First-principles data

Compound & Space group & Method & Result \\
\hline
Cu$_{2}$ZrS$_{3}$ & C2/m, monoclinic & r2SCAN & mean electron mass 0.83 m_e \\
Li$_{2}$CoAlO$_{4}$ & C2/m, monoclinic & r²SCAN+U & electron mass (at 2° from the normal to the ab plane) 1.1 m_e; electron mass (along b) 1.9 m_e; electron mass (at 2° from a) 16 m_e \\